First-principles data

- SiMe3(NMe2) adsorbed on bare C54-TiSi2(001), 0.64 intact molecules per nm²: rev-vdW-DF2 (remark: not checked against measurements; the thin slab distorts; the surface is metastable, as it has a lower form; a bond of the surface opens) adsorption energy (negative if bound) -1.07 eV